With LAK on r2SCAN geometries, we obtain for Zn2SnO4 (P4122) with Al on 12.5% of the Zn sites (3.1×10²¹ cm⁻³) (periodic array of neutral dopants, site beside 6 O, at the undoped r2SCAN lattice, no spin-orbit coupling) (remark: not checked against measurements) a Fermi level relative to the conduction band minimum in the rigid-band model of the undoped host with the same number of electrons of 1.902 eV and a DOS(E_F) of the pristine host under equivalent rigid-band electron doping of 3.5e+21 per eV per cm³.